one As atom filling a single Si vacancy in the uppermost plane of the Co/Si-terminated CoSi2 (110) facet by rev-vdW-DF2 → height of As above the clean surface's top atoms 0.30 Å, displacement of As from the lattice site 0.38 Å, distance from As to the nearest Co 2.42 Å, distance from As to the nearest Si 2.54 Å, Bader charge of As -0.20 e, largest displacement of a host atom 0.04 Å